Calculated properties

crystal, symmetry, functional, magnetic moment [μB per atom]
EuOBr, P4/nmm, PBE, 2.00